Calculations on Y2Ir3AuGe4 (P-4m2) with r2SCAN yield a width of hyperbolic range of 0.00 eV and a mean interband ε2 from 800 to 2500 nm of 40. With r2SCAN, we obtain for YbPt2Si2 (I4/mmm) a width of hyperbolic range of 0.00 eV and a mean interband ε2 from 800 to 2500 nm of 39.